Task: estimate the r²SCAN result for Ti6GaSb (space group P-6m2, hexagonal) (external pressure of 2.5 GPa).
Answer: average DOS within approximately ±0.2 eV of the Fermi level 0.920 states/eV per atom

Task: estimate the vdW-DF2 result for MnCrTi2O6 (space group R3).
Answer: average DOS within approximately ±0.2 eV of the Fermi level 0.343 states/eV per atom, spin polarization near E_F -99.33 % and largest local spin magnetic moment μ_spin 4.153 Bohr magnetons